DFT results

r2SCAN meta-GGA predicts that cubic Sn3GeTe4 (space group No. 221) (remark: doubtful: the cell and its end members may not have kept one structure) has a formation energy referenced to the Fm-3m phases of SnTe and GeTe of 18.56 meV per atom.